Calculated properties

At the r2SCAN+rVV10 level, a slab model of the monoclinic HfO₂ (011) surface (P21/c, free-standing, 8 cation layers) (37 Å² surface cell, 3 O swapped for NH on each of the top and bottom faces) (remark: not checked against measurements; sensitive to the arrangement of H) shows a vacuum-level difference ΔE_vac between the two sides (absolute value) of 0.01 eV and a ΔIP vs. bare film (bulk VBM reference, mean of both surfaces) of -0.75 eV.
According to r2SCAN+rVV10, an antipolar o-ZrO₂ (100) film (Pbca, freestanding, 6 cation layers thick) (indexed in a 10.1 × 5.3 × 5.1 Å basis, double-sided HCl adsorption, 2 per side per 27 Å² cell) (remark: not checked against measurements; sensitive to the arrangement of H) has a vacuum-level difference ΔE_vac between the two sides (absolute value) of 0.01 eV and a ΔIP vs. bare film (bulk VBM reference, mean of both surfaces) of 1.09 eV.